Computed values

[HSE06 ΔSCF on r²SCAN+rVV10 geometries] β-Si3N4(0001) termination carrying 6.0 NH2 + 6.0 NH per nm², C atom (in a molecule with no bond to the surface; bonded to 3 H and C; one of 3 alike) of intact adsorbed tBuCOOH, adsorbate coverage of 0.67 per nm² (remark: its lab check passed, but had no case like this): binding energy E_b of the carbon 1s level with respect to the vacuum level of the surface without adsorbates (calibrated to one measured line) = 288.88 eV
[r²SCAN ΔSCF on r²SCAN+rVV10 geometries] α-cristobalite SiO2 (101) with silanol number α_OH = 4.9 nm⁻² (single silanols), C atom (in C2H6O2Sb; bonded to 3 H and C) of the adsorbed product of the step O-Sb(OEt)2* + H2O → O-Sb(OH)(OEt)* + EtOH (earlier: Sb(OEt)3 binds at O-H and loses OEt as EtOH), adsorbate coverage of 0.61 per nm² (remark: its lab check passed, but had no case like this; the product may have lower forms; less sure, as electrons probably drifted into a level that the hole pulls down): binding energy E_b of the carbon 1s level with respect to the vacuum level of the surface without adsorbates (calibrated to one measured line) = 290.57 eV
[HSE06 ΔSCF on r²SCAN+rVV10 geometries] hydroxylated anatase TiO2(001), with 4.7 terminal OH per nm², C atom (in C2H5O; bonded to 3 H and C) of the adsorbed product of the step OH* + EtOH → OEt* + H2O, coverage 0.78 per nm² (remark: the real surface's full reconstruction is left out; the product may have lower forms): binding energy E_b of the carbon 1s level with respect to the vacuum level of the surface without adsorbates (calibrated to one measured line) = 290.10 eV
[RPBE ΔSCF on r²SCAN+rVV10 geometries] clean (001)-oriented C54 TiSi2 surface, C atom (bonded to 2 H, and to 2 Si and Ti of the surface) of intact adsorbed CH2, adsorbate coverage of 0.64 per nm² (remark: its lab check passed, but had no case like this; the thin slab distorts; the surface is metastable, as it has a lower form): E_B(C 1s) (E_F = 0, calibrated to one experimental line) = 284.37 eV
[r²SCAN ΔSCF on r²SCAN+rVV10 geometries] (-111)-oriented monoclinic HfO2 with a hydroxylated surface holding 2.3 terminal OH, 2.3 bridged OH and 2.3 H2O per square nanometre, C atom (bonded to 3 H and C) of intact adsorbed acetic acid, adsorbate coverage of 0.76 per nm² (remark: its lab check passed, but had no case like this; at best metastable, as a reacted form is lower): binding energy E_b of the carbon 1s level with respect to the vacuum level of the surface without adsorbates (calibrated to one measured line) = 290.88 eV
[HSE06 ΔSCF on r²SCAN+rVV10 geometries] clean m-ZrO2(-111), C atom (bonded to 3 H and In, and to Zr of the surface) of intact adsorbed InMe3, adsorbate coverage of 0.75 per nm² (remark: its lab check passed, but had no case like this): binding energy E_b of the carbon 1s level with respect to the vacuum level of the surface without adsorbates (calibrated to one measured line) = 288.44 eV
[HSE06 ΔSCF on r²SCAN+rVV10 geometries] bare AlN(10-10), C atom (in C9H17HfN2; bonded to 3 H and N; 2.5 Å above the adsorbate-free surface's top heavy atom; one of 2 alike) of reacted HfCp(NMe2)3 (split into C9H17HfN2 (on Al and N) and C2H6N (on Al)), coverage 0.59 per nm² (remark: its lab check passed, but had no case like this; other products may be lower): binding energy E_b of the carbon 1s level with respect to the vacuum level of the surface without adsorbates (calibrated to one measured line) = 290.69 eV
[RPBE ΔSCF on r²SCAN+rVV10 geometries] clean NiSi(010) surface (indexed in Pnma with b as the shortest axis), C atom (bonded to H, 2 C and Ru; one of 4 alike) of intact adsorbed Ru(EtCp)2, adsorbate coverage of 0.44 per nm² (remark: its lab check passed, but had no case like this; the thin slab distorts; the surface is metastable, as it has a lower form; partly dissociated, with a bond stretched by over 18%): E_B(C 1s) (E_F = 0, calibrated to one experimental line) = 284.70 eV
[RPBE ΔSCF on r²SCAN+rVV10 geometries] Pt(111), with a quarter layer of O in fcc hollows (2×2), C atom (in C9H9O3Ru; bonded to 3 H and C) of the adsorbed product of the step Ru(dmbd)(CO)3 → C9H9O3Ru* + H* (Ru(dmbd)(CO)3 dissociates at a C-H bond of one of the diene's methyls; dmbd = 2,3-dimethylbutadiene), coverage 0.94 per nm² (remark: its lab check passed, but had no case like this; the program warned about the relaxation's electronic state; the product may have lower forms): E_B(C 1s) (E_F = 0, calibrated to one experimental line) = 284.26 eV
[HSE06 ΔSCF on r²SCAN+rVV10 geometries] (0001)-oriented hexagonal La2O3 with a hydroxylated surface carrying 10.0 OH sites per nm², C atom (in C6H6N; bonded to N and 2 C) of the adsorbed product of the step OH* + aniline → NHPh* + H2O, adsorbate coverage of 0.83 per nm² (remark: its lab check passed, but had no case like this; one of several forms of this termination; the surface is metastable, as it has a lower form; the product may have lower forms; a little less sure, as it converged slowly): binding energy E_b of the carbon 1s level with respect to the vacuum level of the surface without adsorbates (calibrated to one measured line) = 289.46 eV
[HSE06 ΔSCF on r²SCAN+rVV10 geometries] amorphous Al2O3 with 7.2 OH per nm², C atom (bonded to 3 H and O) of intact adsorbed Hf(MeCp)2Me(OMe), coverage 0.45 per nm² (remark: its lab check passed, but had no case like this; one small patch, and a learned potential made the glass; the surface is metastable, as it has a lower form; a bond of the surface opens): binding energy E_b of the carbon 1s level with respect to the vacuum level of the surface without adsorbates (calibrated to one measured line) = 291.45 eV
[PBEsol ΔSCF on r²SCAN+rVV10 geometries] clean Cu(100), C atom (in C2H6N; bonded to 3 H and N; one of 2 alike) of reacted Sn(NMe2)4 (split into C6H18N3Sn (on Cu) and C2H6N (on Cu)), adsorbate coverage of 0.99 per nm² (remark: its lab check passed, but had no case like this; other products may be lower): E_B(C 1s) (E_F = 0, calibrated to one experimental line) = 284.76 eV
[r²SCAN ΔSCF on r²SCAN+rVV10 geometries] clean W(110), C atom (bonded to 3 C and Ru) of intact adsorbed (2,4-dimethylpentadienyl)(ethylcyclopentadienyl)ruthenium, adsorbate coverage of 0.88 per nm² (remark: its lab check passed, but had no case like this; partly dissociated, with a bond stretched by over 18%; a charge-transfer final state, so the main line may lie higher): E_B(C 1s) (E_F = 0, calibrated to one experimental line) = 284.85 eV
[PBEsol ΔSCF on r²SCAN+rVV10 geometries] clean Al(111), C atom (in C2H5; bonded to 2 H and C, and to Al of the surface; one of 2 alike) of the adsorbed product of the step ZnEt* → Zn* + Et* (earlier: ZnEt2 dissociates at its bond to Et), adsorbate coverage of 0.91 per nm² (remark: its lab check passed, but had no case like this; the product may have lower forms): E_B(C 1s) (E_F = 0, calibrated to one experimental line) = 283.40 eV
[r²SCAN ΔSCF on r²SCAN+rVV10 geometries] 2×1-reconstructed Si(100) slab with both atoms of every dimer singly F-terminated, C atom (in C9H17HfN2; bonded to H, 2 C and Hf; one of 5 alike) of reacted HfCp(NMe2)3 (split into C9H17FHfN2 (with F from the slab, with no bond to the surface) and C2H6N (on Si)), adsorbate coverage of 0.85 per nm² (remark: its lab check passed, but had no case like this; other products may be lower): binding energy E_b of the carbon 1s level with respect to the vacuum level of the surface without adsorbates (calibrated to one measured line) = 290.41 eV
[PBEsol ΔSCF on r²SCAN+rVV10 geometries] bare TiN(100) surface, C atom (bonded to N and 4 Ti of the surface) of reacted CF (split into C (on N and Ti) and F (on Ti)), adsorbate coverage of 0.86 per nm² (remark: its lab check passed, but had no case like this; other products may be lower): E_B(C 1s) (E_F = 0, calibrated to one experimental line) = 283.54 eV
[PBEsol ΔSCF on r²SCAN+rVV10 geometries] clean Ni(111), C atom (in C2H6N; bonded to 3 H and N; one of 2 alike) of the adsorbed product of the step Ti(NMe2)4 → Ti(NMe2)3* + NMe2*, adsorbate coverage of 1.20 per nm² (remark: its lab check passed, but had no case like this; the product may have lower forms): E_B(C 1s) (E_F = 0, calibrated to one experimental line) = 284.97 eV
[PBEsol ΔSCF on r²SCAN+rVV10 geometries] OH- and H-passivated Ge(100)-2×1 (one of each per dimer, OH lining one side of the row and H the other), C atom (in C11H24HfN3; bonded to H, 2 C and Hf; one of 5 alike) of reacted HfCp(NMe2)3 (turned into C11H24HfN3 (with H from the slab, on O)), adsorbate coverage of 0.78 per nm² (remark: its lab check passed, but had no case like this; other products may be lower): binding energy E_b of the carbon 1s level with respect to the vacuum level of the surface without adsorbates (calibrated to one measured line) = 289.25 eV
[PBEsol ΔSCF on r²SCAN+rVV10 geometries] bare Ru(0001), C atom (bonded to 2 H, N and C; one of 8 alike) of intact adsorbed Hf(NEt2)4, coverage 0.63 per nm² (remark: its lab check passed, but had no case like this): E_B(C 1s) (E_F = 0, calibrated to one experimental line) = 285.49 eV
[PBEsol ΔSCF on r²SCAN+rVV10 geometries] bare NiAl(110) surface, C atom (bonded to 2 C and O) of intact adsorbed phenol, adsorbate coverage of 1.08 per nm² (remark: its lab check passed, but had no case like this): E_B(C 1s) (E_F = 0, calibrated to one experimental line) = 286.34 eV
[PBEsol ΔSCF on r²SCAN+rVV10 geometries] clean Ta(110), C atom (bonded to H and 2 C, and to 2 Ta of the surface) of intact adsorbed acetylacetone (enol), adsorbate coverage of 0.81 per nm² (remark: its lab check passed, but had no case like this): E_B(C 1s) (E_F = 0, calibrated to one experimental line) = 284.41 eV
[HSE06 ΔSCF on r²SCAN+rVV10 geometries] bare GaN(10-10) surface, C atom (bonded to O and W; one of 5 alike) of intact adsorbed W(CO)6, adsorbate coverage of 1.01 per nm² (remark: its lab check passed, but had no case like this; at best metastable, as a reacted form is lower; less sure, as electrons probably drifted into a level that the hole pulls down): binding energy E_b of the carbon 1s level with respect to the vacuum level of the surface without adsorbates (calibrated to one measured line) = 292.37 eV
[r²SCAN ΔSCF on r²SCAN+rVV10 geometries] amorphous InGaZnO4 with 6.9 OH groups/nm², C atom (in C8H23N2Si; bonded to 2 H, N and C; one of 4 alike) of reacted SiH2(NEt2)2 (turned into C8H23N2Si (with H from the slab, on Ga and O)), adsorbate coverage of 0.43 per nm² (remark: its lab check passed, but had no case like this; one small patch, and a learned potential made the glass; the surface is metastable, as it has a lower form; other products may be lower): binding energy E_b of the carbon 1s level with respect to the vacuum level of the surface without adsorbates (calibrated to one measured line) = 290.76 eV
[RPBE ΔSCF on r²SCAN+rVV10 geometries] Mo(110) with half a monolayer of O adsorbed at three-fold hollows in a (2×1) pattern, C atom (in C3H8N; bonded to 2 H, N and C) of reacted Hf(NEtMe)4 (split into C9H24HfN3 (on Mo and O) and C3H8N (on Mo)), adsorbate coverage of 0.55 per nm² (remark: its lab check passed, but had no case like this; other products may be lower): E_B(C 1s) (E_F = 0, calibrated to one experimental line) = 285.17 eV